Compound	System	Method	Remark	+2/+1 trap level above the valence band edge of amorphous In2O3 [eV]
V_O with 2 Al replacing 2 adjacent Hf near the a-HfO2/a-In2O3 interface	1.0 Å into the amorphous HfO2 from interface 1	HISS	one site in one model; a metastable level in HSE06; involves a charge at which the stack's own anions bond to each other; the same calculation in HSE06 missed its lab check	2.01